When Y8SiTe7Br2 (P-1) is calculated with r²SCAN+rVV10, the calculated density is 5.46 g/cm^3, the energy above the convex hull of competing phases is 40 meV atom⁻¹, the cohesive energy of the solid is 4.96 eV atom⁻¹ and the total DOS at the Fermi energy is 0.33 per eV per atom.

When ZnTa27WSi8N40 (#156) is calculated with DFT (r2SCAN), the calculated density is 11.65 g/cm^3, the energy above the convex hull of competing phases is 62 meV atom⁻¹, the cohesive energy of the solid is 7.13 eV atom⁻¹ and the total DOS at the Fermi energy is 0.05 per eV per atom.

When InAl4As5 (#4) is calculated with DFT (r2SCAN), the calculated density is 4.16 g/cm^3, the energy above the convex hull of competing phases is 8 meV atom⁻¹ and the cohesive energy of the solid is 3.68 eV atom⁻¹.

When LiPt2Ga (#123) is calculated with DFT (r2SCAN), the calculated density is 14.17 g/cm^3, the energy above the convex hull of competing phases is 19 meV atom⁻¹, the cohesive energy of the solid is 4.71 eV atom⁻¹ and the total DOS at the Fermi energy is 0.22 per eV per atom.

When In3Te2 (#166) is calculated with r²SCAN+rVV10, the calculated density is 6.61 g/cm^3, the energy above the convex hull of competing phases is 15 meV atom⁻¹, the cohesive energy of the solid is 2.93 eV atom⁻¹ and the total DOS at the Fermi energy is 0.33 per eV per atom.

We ran DFT (r2SCAN) on KCu3Rh6O12 (P-62m) and found that its calculated density is 5.92 g/cm^3, its energy above the convex hull of competing phases is 29 meV atom⁻¹, its cohesive energy of the solid is 4.53 eV atom⁻¹ and its total DOS at the Fermi energy is 0.46 per eV per atom.

We ran r²SCAN+rVV10 on Ni8In3GaTaTe8 (#194) and found that its calculated density is 8.21 g/cm^3, its energy above the convex hull of competing phases is 95 meV atom⁻¹, its cohesive energy of the solid is 4.00 eV atom⁻¹ and its total DOS at the Fermi energy is 0.54 per eV per atom.

We ran DFT (r2SCAN) on NaTi9S16 (#164) and found that its calculated density is 3.07 g/cm^3, its energy above the convex hull of competing phases is 3 meV atom⁻¹, its cohesive energy of the solid is 5.06 eV atom⁻¹ and its total DOS at the Fermi energy is 0.46 per eV per atom.

When Cs10LaIr9O30 (#166) is calculated with DFT (r2SCAN), the calculated density is 6.86 g/cm^3, the energy above the convex hull of competing phases is 1 meV atom⁻¹ and the cohesive energy of the solid is 4.54 eV atom⁻¹.

When PtTe8 (#148) is calculated with r²SCAN+rVV10, the calculated density is 7.76 g/cm^3, the energy above the convex hull of competing phases is 81 meV atom⁻¹, the cohesive energy of the solid is 2.97 eV atom⁻¹ and the total DOS at the Fermi energy is 0.58 per eV per atom.

When YThC2As (#63) is calculated with DFT (r2SCAN), the calculated density is 7.27 g/cm^3, the energy above the convex hull of competing phases is 173 meV atom⁻¹, the cohesive energy of the solid is 6.42 eV atom⁻¹ and the total DOS at the Fermi energy is 0.51 per eV per atom.

When ScInAl2O6 (P-3m1) is calculated with DFT (r2SCAN), the calculated density is 4.86 g/cm^3, the energy above the convex hull of competing phases is 29 meV atom⁻¹ and the cohesive energy of the solid is 6.11 eV atom⁻¹.